Task: estimate the PET-MAD (a learned potential) result for the Si¹⁺–O–Si⁴⁺ pathway for silicon migration (across 28, Si–O–Si angle of 150°) in model A of the interface between (110) silicon and SiO₂.
Answer: formation energy E_f relative to the atom in bulk crystalline Si 2.18 eV and E_final − E_initial for the jump 0.527 eV

Task: estimate the PET-MAD (a learned potential) result for the jump of sodium along O–Si(IV)–O around site 18 in model D of amorphous SiO₂ (∠Si–O–Si = 116° and 148°).
Answer: formation energy E_f relative to the atom in bulk crystalline Si -4.25 eV and migration barrier 3.81 eV

Task: estimate the PET-MAD (a learned potential) result for Ge hopping along O-Si⁴⁺-O at a Si(110)/SiO2 interface, model A (around 28: Si-O-Si 143° and 150°) at -0.1% strain.
Answer: formation energy E_f relative to the atom in bulk crystalline Si 3.84 eV and migration barrier 1.53 eV

Task: estimate the HSE06 result for B hopping along Si⁰-Si²⁺-O at a Si(110)/SiO2 interface, model E (entry 52: Si-Si 2.36 Å, Si-O-Si 146°).
Answer: formation energy E_f relative to the atom in bulk crystalline Si 2.90 eV, E_final − E_initial for the jump -1.07 eV and migration barrier 1.21 eV